[HISS] Fe3IrSi4 (R3, #146): density of states within about 0.4 eV of the Fermi level = 0.170 states/eV per atom, spin polarisation near the Fermi level = 16.51 %, largest spin moment on one atom = 2.059 μB
[r2SCAN+SOC] La3NiCu3 (P-1, #2): density of states within about 0.4 eV of the Fermi level = 0.719 states/eV per atom